{"compound": "Pb2HfTiO6", "space_group": "Pmm2", "system": "+0.8% biaxial strain in the (001) plane", "method": "PBE", "lattice parameter a [Å]": 4.086, "lattice parameter b [Å]": 8.076, "length of lattice vector c [Å]": 4.235, "ρ_calc [g/cm³]": 8.754, "mean distance to the closest neighbouring atom [Å]": 2.060, "shortest Pb–neighbor distance in the first coordination shell [Å]": 2.505}
{"compound": "CoPt₂RuSi₄", "space_group": "Pm", "system": "at 12 gigapascals", "method": "PBE", "lattice parameter a [Å]": 5.417, "lattice parameter b [Å]": 3.207, "length of lattice vector c [Å]": 6.109, "ρ_calc [g/cm³]": 10.37, "mean distance to the closest neighbouring atom [Å]": 2.348, "average distance from the Co site to its 10 nearest neighbors [Å]": 2.556}
{"compound": "Al₈CuNi₆Pt", "space_group": "Pmmm", "system": "-1% [001] uniaxial strain", "method": "LDA", "lattice parameter a [Å]": 2.872, "lattice parameter b [Å]": 5.757, "length of lattice vector c [Å]": 11.51, "ρ_calc [g/cm³]": 7.214, "mean distance to the closest neighbouring atom [Å]": 2.470, "shortest Ni–neighbor distance in the first coordination shell [Å]": 2.444}
{"compound": "NbO₄W", "space_group": "Cmmm", "method": "PBEsol", "lattice parameter a [Å]": 6.982, "lattice parameter b [Å]": 7.042, "length of lattice vector c [Å]": 2.766, "ρ_calc [g/cm³]": 8.322, "mean distance to the closest neighbouring atom [Å]": 1.992}
{"compound": "AlPS₄", "space_group": "P-42c", "system": "under biaxial strain of +0.8% in the (001) plane", "method": "PBE+D3(BJ)", "lattice parameter a [Å]": 5.730, "ρ_calc [g/cm³]": 2.199, "mean distance to the closest neighbouring atom [Å]": 2.102, "shortest P–neighbor distance in the first coordination shell [Å]": 2.069, "distance from P to its farthest first-shell neighbor [Å]": 2.069}
{"compound": "InGaSe2", "space_group": "Cm", "method": "rev-vdW-DF2", "lattice parameter a [Å]": 33.55, "lattice parameter b [Å]": 3.914, "length of lattice vector c [Å]": 6.789, "ρ_calc [g/cm³]": 5.211, "mean distance to the closest neighbouring atom [Å]": 2.551, "lattice parameter β (conventional cell) [degrees]": 101.7}
{"compound": "WNb3S8", "space_group": "P-6m2", "method": "PBE+D3(BJ)", "lattice parameter a [Å]": 3.262, "length of lattice vector c [Å]": 23.91, "ρ_calc [g/cm³]": 5.418, "mean distance to the closest neighbouring atom [Å]": 2.449, "shortest S–neighbor distance in the first coordination shell [Å]": 2.429, "distance from S to its farthest first-shell neighbor [Å]": 2.459}
{"compound": "cubic CW", "method": "PBEsol", "lattice parameter a [Å]": 4.345, "ρ_calc [g/cm³]": 15.86, "mean distance to the closest neighbouring atom [Å]": 2.173, "shortest W–neighbor distance in the first coordination shell [Å]": 2.173, "distance from W to its farthest first-shell neighbor [Å]": 2.173, "measured": "a = 4.252 Å (β, B1 (rock-salt), single-phase cubic); CW (simple hexagonal, P-6m2): density 15.7 g/cm³"}
{"compound": "InGa3Se3S", "space_group": "P3m1", "system": "-1.2% biaxial strain in the (0001) plane", "method": "PBE+D3(BJ)", "lattice parameter a [Å]": 3.748, "length of lattice vector c [Å]": 16.14, "ρ_calc [g/cm³]": 5.014, "mean distance to the closest neighbouring atom [Å]": 2.472, "shortest Ga–neighbor distance in the first coordination shell [Å]": 2.442, "distance from Ga to its farthest first-shell neighbor [Å]": 2.621}
{"compound": "Ag₄NbSc₂Ta", "space_group": "Pmm2", "method": "PBEsol", "lattice parameter a [Å]": 2.881, "lattice parameter b [Å]": 4.774, "length of lattice vector c [Å]": 10.29, "ρ_calc [g/cm³]": 9.330, "mean distance to the closest neighbouring atom [Å]": 2.879}
{"compound": "In₄O₉V₂", "space_group": "Pbam", "method": "PBE+U", "lattice parameter a [Å]": 7.526, "lattice parameter b [Å]": 9.121, "length of lattice vector c [Å]": 7.028}
{"compound": "C₅Ta₄Zr", "space_group": "R-3m", "system": "under biaxial strain of +3% in the (0001) plane", "method": "PBEsol", "lattice parameter a [Å]": 3.262, "length of lattice vector c [Å]": 38.03, "ρ_calc [g/cm³]": 12.44, "mean distance to the closest neighbouring atom [Å]": 2.260, "shortest C–neighbor distance in the first coordination shell [Å]": 2.246, "distance from C to its farthest first-shell neighbor [Å]": 2.328}